Simulation summary

BeLiP (P6₃mc, hexagonal), bands: hse06, direction: fastest, kelvin: 300, field: 100, length: 50, deformation: 0.5 by ensemble Monte Carlo (on r²SCAN's valleys corrected by HSE06, with an input set by hand) (remark: with an input chosen by hand) → μe along the field (Monte Carlo) 290 cm²/Vs
BeS₂Zn (Pmn2₁, orthorhombic), bands: hse06, direction: fastest, kelvin: 300, field: 100, length: 50 by ensemble Monte Carlo (on r²SCAN's valleys corrected by HSE06) → μe along the field (Monte Carlo) 320 cm²/Vs
AlInP₂ (I-42d, tetragonal), bands: hse06, direction: fastest, kelvin: 300, field: 100, length: 50, height: 0.02 by ensemble Monte Carlo (on r²SCAN's valleys corrected by HSE06, with an input set by hand) (remark: with an input chosen by hand) → μe along the field (Monte Carlo) 330 cm²/Vs
BiO₄Sc (P-42₁m, tetragonal), bands: hse06, direction: fastest, kelvin: 300, field: 300, length: 50 by ensemble Monte Carlo (on r²SCAN's valleys corrected by HSE06) → μe along the field (Monte Carlo) 220 cm²/Vs